Calculated properties

At the rev-vdW-DF2 level, Al(CH3)F adsorbed on Al/Co-terminated CoAl(110) shows a shortest Al–Co bond length between adsorbate and surface of 2.48 Å, a shortest aluminum-aluminum bond from adsorbate to surface of 2.70 Å, a shortest F–Al bond length between adsorbate and surface of 1.95 Å, an Al–C bond length in the adsorbate of 1.95 Å, a C–H bond length in the adsorbate of 1.10 Å and an Al–F bond length in the adsorbate of 1.82 Å.